DFT results

gas-phase DI process e⁻ + SnH(CF₃) → 2e⁻ + SnH⁺ + CF₃ by ωB97M-V//ωB97X-D3(BJ) (remark: not checked against measurements) -> reaction threshold energy from thermochemistry at 0 K 9.68 eV
the gas-phase dissociative ionization e⁻ + TiOCl → TiO + Cl⁺ + 2 e⁻ by r2SCAN-D4//ωB97X-D3(BJ) (remark: not checked against measurements) -> reaction threshold energy from thermochemistry at 0 K 17.58 eV
gas-phase ion-pair formation e⁻ + SiEt(OMe)3 → SiEt(OMe)2⁺ + OCH3⁻ + e⁻ by PBE0-D3(BJ)//ωB97X-D3(BJ) (remark: not checked against measurements) -> reaction threshold energy from thermochemistry at 0 K 9.48 eV
gas-phase reaction e + Pd(OH) → Pd⁺ + OH + 2e by B2GP-PLYP-D3(BJ)//ωB97X-D3(BJ) (remark: not checked against measurements) -> reaction threshold energy from thermochemistry at 0 K 10.52 eV
gas-phase dissociative electron attachment e⁻ + GeMeBr2 → GeBr2⁻ + CH3 by CCSD(T)//ωB97X-D3(BJ) (remark: not checked against measurements) -> reaction threshold energy from thermochemistry at 0 K -0.34 eV
the gas-phase dissociative electron attachment e⁻ + CoHCl → CoH + Cl⁻ by CCSD(T)//ωB97X-D3(BJ) (remark: not checked against measurements; spin-contaminated) -> reaction threshold energy from thermochemistry at 0 K 0.58 eV
gas-phase reaction e + Ir(PF₃)₃ → PF₃⁺ + Ir(PF₃)₂ + 2e by r2SCAN-D4//ωB97X-D3(BJ) (remark: not checked against measurements) -> reaction threshold energy from thermochemistry at 0 K 13.09 eV
gas-phase reaction e + BCl(PH₃) → PH₃⁺ + BCl + 2e by ωB97M-V//ωB97X-D3(BJ) (remark: not checked against measurements; a ground state's spin is unsure; the neutral has a lower form) -> reaction threshold energy from thermochemistry at 0 K 9.86 eV
e + SnFCl₂ → Cl + SnFCl+ + 2e (dissociative ionization, gas phase) by ωB97M-V//ωB97X-D3(BJ) (remark: not checked against measurements) -> reaction threshold energy from thermochemistry at 0 K 12.14 eV
gas-phase dissociative electron attachment e⁻ + Si(NMe2)3(OH) → Si(NMe2)3⁻ + OH by r2SCAN-D4//ωB97X-D3(BJ) (remark: not checked against measurements) -> reaction threshold energy from thermochemistry at 0 K 4.57 eV
dissociative ionization of gaseous SiCl(OH)₂ into Si(OH)₂ + Cl⁺ + 2 e⁻ by electron impact by ωB97M-V//ωB97X-D3(BJ) (remark: not checked against measurements) -> reaction threshold energy from thermochemistry at 0 K 15.56 eV
electron-induced dipolar dissociation of gaseous (InBr₃)2 to InBr₃⁺ + InBr₃⁻ by B2GP-PLYP-D3(BJ)//ωB97X-D3(BJ) (remark: not checked against measurements) -> reaction threshold energy from thermochemistry at 0 K 9.07 eV